Relaxed structures from a DFT study of atomic Cl adsorbed on Al/Rh-terminated RhAl(110) precovered with 5.9 AlCl per nm²

They can include metastable forms and reference structures, such as a clean host or a free molecule. Learned potentials proposed many of the starting structures, and made any amorphous part.

A slab (Al38Cl7Rh32), relaxed in rev-vdW-DF2 with the first 32 atoms held:
77
Lattice="10.3569 0 0 -3.4523 9.7646 0 0 0 22.5" pbc="T T F"
Rh 0.863 1.221 6
Al 3.452 1.221 6
Rh 6.042 1.221 6
Al 8.631 1.221 6
Al 0 3.662 6
Rh 2.589 3.662 6
Al 5.178 3.662 6
Rh 7.768 3.662 6
Rh -0.863 6.103 6
Al 1.726 6.103 6
Rh 4.315 6.103 6
Al 6.905 6.103 6
Al -1.726 8.544 6
Rh 0.863 8.544 6
Al 3.452 8.544 6
Rh 6.042 8.544 6
Al 0 0 8.114
Rh 2.589 0 8.114
Al 5.178 0 8.114
Rh 7.768 0 8.114
Rh -0.863 2.441 8.114
Al 1.726 2.441 8.114
Rh 4.315 2.441 8.114
Al 6.905 2.441 8.114
Al -1.726 4.882 8.114
Rh 0.863 4.882 8.114
Al 3.452 4.882 8.114
Rh 6.042 4.882 8.114
Rh -2.589 7.324 8.114
Al 0 7.324 8.114
Rh 2.589 7.324 8.114
Al 5.179 7.324 8.114
Rh 0.875 1.19 10.208
Al 8.603 1.192 10.232
Al -0.007 3.651 10.201
Rh 2.601 3.653 10.207
Rh 7.721 3.673 10.215
Rh -0.855 6.104 10.188
Al 1.74 6.11 10.206
Rh 4.356 6.094 10.219
Al -1.726 8.547 10.24
Rh 6.089 8.514 10.239
Rh 0.844 8.577 10.216
Al 3.472 8.575 10.235
Al 3.452 1.217 10.26
Rh 5.986 1.257 10.252
Al 5.18 3.66 10.264
Al 6.902 6.106 10.253
Al 1.678 2.444 12.246
Al -1.7 4.872 12.226
Rh 7.766 0 12.266
Rh -0.859 2.468 12.26
Al 3.445 4.893 12.259
Al 0.039 7.309 12.257
Rh 2.577 7.297 12.268
Rh 0.871 4.876 12.379
Rh -2.534 7.305 12.446
Al 5.127 7.374 12.45
Al 10.293 0.046 12.46
Rh 4.278 2.448 12.54
Al 6.959 2.4 12.459
Rh 6.037 4.894 12.531
Al 1.78 9.715 12.466
Rh -0.889 9.753 12.49
Al -0.158 3.585 14.267
Al 1.871 6.179 14.273
Al 3.104 1.414 14.44
Al 7.22 5.951 14.414
Al 4.98 3.82 14.506
Al -1.369 8.373 14.51
Cl 8.618 4.493 15.717
Cl 3.417 5.337 15.73
Cl 1.203 2.641 15.764
Cl 0.409 7.026 15.754
Cl 7.364 7.604 16.078
Cl 3.093 0.187 16.285
Cl 5.591 2.899 16.352

A slab (Al38Cl7Rh32), relaxed in rev-vdW-DF2 with the first 32 atoms held:
77
Lattice="10.3569 0 0 -3.4523 9.7646 0 0 0 22.5" pbc="T T F"
Rh 0.863 1.221 6
Al 3.452 1.221 6
Rh 6.042 1.221 6
Al 8.631 1.221 6
Al 0 3.662 6
Rh 2.589 3.662 6
Al 5.178 3.662 6
Rh 7.768 3.662 6
Rh -0.863 6.103 6
Al 1.726 6.103 6
Rh 4.315 6.103 6
Al 6.905 6.103 6
Al -1.726 8.544 6
Rh 0.863 8.544 6
Al 3.452 8.544 6
Rh 6.042 8.544 6
Al 0 0 8.114
Rh 2.589 0 8.114
Al 5.178 0 8.114
Rh 7.768 0 8.114
Rh -0.863 2.441 8.114
Al 1.726 2.441 8.114
Rh 4.315 2.441 8.114
Al 6.905 2.441 8.114
Al -1.726 4.882 8.114
Rh 0.863 4.882 8.114
Al 3.452 4.882 8.114
Rh 6.042 4.882 8.114
Rh -2.589 7.324 8.114
Al 0 7.324 8.114
Rh 2.589 7.324 8.114
Al 5.179 7.324 8.114
Al 3.451 1.223 10.222
Rh 6.027 1.248 10.234
Al 8.643 1.244 10.233
Al -0.025 3.631 10.241
Rh 2.594 3.64 10.188
Al 5.179 3.662 10.227
Rh -0.897 6.116 10.204
Al 1.727 6.097 10.19
Rh 4.334 6.105 10.223
Al -1.725 8.54 10.231
Rh 0.881 8.55 10.209
Al 3.464 8.544 10.196
Rh 6.086 8.52 10.231
Rh 0.887 1.2 10.255
Rh 7.72 3.679 10.28
Al 6.909 6.095 10.252
Al 3.413 4.89 12.223
Al 0.045 7.304 12.229
Rh 4.303 9.707 12.246
Al 5.203 0.008 12.31
Rh -0.832 2.371 12.324
Rh 0.887 4.924 12.262
Al 5.199 7.316 12.316
Al 1.671 2.509 12.397
Rh 4.273 2.461 12.405
Al -1.634 4.853 12.35
Rh 2.608 7.32 12.406
Rh -0.805 9.729 12.417
Al 6.883 9.758 12.41
Al 6.934 2.379 12.532
Rh 6.013 4.865 12.492
Rh -2.556 7.321 12.532
Al 3.544 8.658 14.245
Al 1.635 5.989 14.283
Al 3.439 1.22 14.366
Al 4.834 3.799 14.398
Al 6.924 6.032 14.395
Al -1.39 8.388 14.414
Cl 8.271 2.658 14.55
Cl 3.128 4.977 15.752
Cl 0.162 7.068 15.759
Cl 1.984 0.266 16.053
Cl 4.846 2.136 16.05
Cl 3.598 8.721 16.355
Cl 6.854 6.079 16.52

A slab (Al38Cl7Rh32), relaxed in rev-vdW-DF2 with the first 32 atoms held:
77
Lattice="10.3569 0 0 -3.4523 9.7646 0 0 0 22.5" pbc="T T F"
Rh 0.863 1.221 6
Al 3.452 1.221 6
Rh 6.042 1.221 6
Al 8.631 1.221 6
Al 0 3.662 6
Rh 2.589 3.662 6
Al 5.178 3.662 6
Rh 7.768 3.662 6
Rh -0.863 6.103 6
Al 1.726 6.103 6
Rh 4.315 6.103 6
Al 6.905 6.103 6
Al -1.726 8.544 6
Rh 0.863 8.544 6
Al 3.452 8.544 6
Rh 6.042 8.544 6
Al 0 0 8.114
Rh 2.589 0 8.114
Al 5.178 0 8.114
Rh 7.768 0 8.114
Rh -0.863 2.441 8.114
Al 1.726 2.441 8.114
Rh 4.315 2.441 8.114
Al 6.905 2.441 8.114
Al -1.726 4.882 8.114
Rh 0.863 4.882 8.114
Al 3.452 4.882 8.114
Rh 6.042 4.882 8.114
Rh -2.589 7.324 8.114
Al 0 7.324 8.114
Rh 2.589 7.324 8.114
Al 5.179 7.324 8.114
Al 8.62 1.2 10.228
Rh 2.594 3.636 10.234
Al 0.001 3.656 10.196
Al 5.175 3.661 10.227
Rh 7.73 3.682 10.214
Rh -0.863 6.09 10.206
Al 1.726 6.107 10.189
Rh 4.328 6.104 10.181
Al 6.899 6.113 10.216
Al -1.726 8.548 10.236
Rh 0.835 8.58 10.214
Al 3.469 8.58 10.236
Rh 0.885 1.187 10.254
Al 3.451 1.215 10.266
Rh 6.008 1.245 10.262
Rh 6.084 8.531 10.27
Rh -0.849 2.503 12.245
Al 3.426 4.917 12.229
Al 0.025 7.295 12.227
Rh 7.735 0.081 12.313
Al 1.718 2.428 12.327
Al 8.624 4.88 12.298
Rh 2.554 7.296 12.255
Al 5.078 7.358 12.347
Al 6.942 2.472 12.396
Rh 0.871 4.873 12.406
Rh 5.989 4.939 12.403
Rh -2.556 7.29 12.413
Al 1.773 9.703 12.406
Al 10.317 0.037 12.541
Rh 4.333 2.465 12.537
Rh -0.889 9.742 12.55
Al -0.081 3.557 14.243
Al 1.84 6.224 14.278
Al 3.46 1.224 14.415
Al 4.947 3.936 14.409
Al 6.925 6.086 14.366
Al -1.45 8.24 14.421
Cl 5.503 9.611 14.516
Cl 3.307 5.148 15.749
Cl 0.428 7.281 15.758
Cl 6.536 4.301 16.022
Cl 7.54 7.499 16.162
Cl -0.082 3.463 16.352
Cl 3.472 1.267 16.541

A slab (Al38Cl7Rh32), relaxed in rev-vdW-DF2 with the first 32 atoms held:
77
Lattice="10.3569 0 0 -3.4523 9.7646 0 0 0 22.5" pbc="T T F"
Rh 0.863 1.221 6
Al 3.452 1.221 6
Rh 6.042 1.221 6
Al 8.631 1.221 6
Al 0 3.662 6
Rh 2.589 3.662 6
Al 5.178 3.662 6
Rh 7.768 3.662 6
Rh -0.863 6.103 6
Al 1.726 6.103 6
Rh 4.315 6.103 6
Al 6.905 6.103 6
Al -1.726 8.544 6
Rh 0.863 8.544 6
Al 3.452 8.544 6
Rh 6.042 8.544 6
Al 0 0 8.114
Rh 2.589 0 8.114
Al 5.178 0 8.114
Rh 7.768 0 8.114
Rh -0.863 2.441 8.114
Al 1.726 2.441 8.114
Rh 4.315 2.441 8.114
Al 6.905 2.441 8.114
Al -1.726 4.882 8.114
Rh 0.863 4.882 8.114
Al 3.452 4.882 8.114
Rh 6.042 4.882 8.114
Rh -2.589 7.324 8.114
Al 0 7.324 8.114
Rh 2.589 7.324 8.114
Al 5.179 7.324 8.114
Rh 0.904 1.211 10.208
Rh 6.022 1.218 10.237
Al 8.63 1.222 10.192
Al 0.03 3.688 10.235
Al 5.178 3.658 10.24
Rh 7.749 3.676 10.196
Al 1.714 6.084 10.231
Rh 4.348 6.072 10.224
Al 6.91 6.096 10.217
Al 3.45 8.543 10.198
Rh 6.03 8.54 10.199
Al -1.716 8.551 10.213
Rh 0.831 8.552 10.247
Al 3.45 1.22 10.264
Rh 2.625 3.639 10.265
Rh -0.883 6.136 10.254
Al 10.318 0.019 12.216
Rh 2.645 7.356 12.25
Al 6.931 2.422 12.265
Rh 9.474 2.396 12.252
Al -1.645 4.796 12.313
Rh 0.948 4.877 12.318
Al 5.192 7.319 12.3
Al 1.725 9.746 12.323
Al 1.656 2.462 12.414
Al 3.462 4.92 12.417
Rh 7.752 7.356 12.361
Rh 4.312 9.763 12.412
Rh 4.339 2.449 12.542
Rh 6.098 4.855 12.463
Al 0.058 7.299 12.528
Rh -0.879 9.734 12.509
Al 8.716 1.37 14.292
Al 7.051 6.092 14.284
Al 3.399 8.412 14.253
Al 3.476 1.164 14.401
Al -2.113 8.704 14.394
Al 5.425 3.565 14.489
Cl 0.264 5.945 14.521
Cl -0.117 0.381 15.739
Cl 7.279 2.38 15.757
Cl 7.809 7.071 16.174
Cl 4.721 4.566 16.256
Cl 3.478 8.297 16.355
Cl 3.558 0.871 16.5

A slab (Al38Cl6Rh32), relaxed in rev-vdW-DF2 with the first 32 atoms held:
76
Lattice="10.3569 0 0 -3.4523 9.7646 0 0 0 22.5" pbc="T T F"
Rh 0.863 1.221 6
Al 3.452 1.221 6
Rh 6.042 1.221 6
Al 8.631 1.221 6
Al 0 3.662 6
Rh 2.589 3.662 6
Al 5.178 3.662 6
Rh 7.768 3.662 6
Rh -0.863 6.103 6
Al 1.726 6.103 6
Rh 4.315 6.103 6
Al 6.905 6.103 6
Al -1.726 8.544 6
Rh 0.863 8.544 6
Al 3.452 8.544 6
Rh 6.042 8.544 6
Al 0 0 8.114
Rh 2.589 0 8.114
Al 5.178 0 8.114
Rh 7.768 0 8.114
Rh -0.863 2.441 8.114
Al 1.726 2.441 8.114
Rh 4.315 2.441 8.114
Al 6.905 2.441 8.114
Al -1.726 4.882 8.114
Rh 0.863 4.882 8.114
Al 3.452 4.882 8.114
Rh 6.042 4.882 8.114
Rh -2.589 7.324 8.114
Al 0 7.324 8.114
Rh 2.589 7.324 8.114
Al 5.179 7.324 8.114
Rh 0.905 1.186 10.232
Al 3.447 1.221 10.218
Rh 6.024 1.245 10.23
Al 8.648 1.244 10.234
Al -0.024 3.636 10.23
Rh 2.588 3.645 10.19
Al 5.179 3.661 10.232
Rh 7.716 3.693 10.244
Rh -0.902 6.11 10.216
Al 1.724 6.098 10.202
Rh 4.337 6.103 10.228
Al -1.73 8.539 10.231
Rh 0.88 8.546 10.205
Rh 6.077 8.53 10.245
Al 3.468 8.554 10.22
Al 6.909 6.098 10.263
Al 3.412 4.889 12.227
Al 0.036 7.303 12.227
Al 5.195 0.008 12.306
Rh 9.492 2.434 12.261
Rh 0.882 4.927 12.281
Al 5.192 7.324 12.321
Rh 4.3 9.741 12.303
Al 10.307 0.052 12.446
Al 6.959 2.385 12.441
Al 1.637 2.506 12.406
Rh 4.244 2.459 12.399
Al -1.644 4.824 12.414
Rh 2.61 7.325 12.414
Rh -0.819 9.728 12.412
Rh 6.033 4.834 12.542
Rh -2.577 7.336 12.528
Al 1.649 5.996 14.291
Al 3.546 8.664 14.27
Al 3.43 1.213 14.358
Al 4.827 3.77 14.406
Al 6.915 6.079 14.407
Al -1.397 8.392 14.409
Cl 3.14 4.948 15.756
Cl 0.167 7.067 15.758
Cl 4.898 2.108 16.039
Cl 2.015 0.268 16.062
Cl 3.594 8.67 16.385
Cl 6.878 6.09 16.535
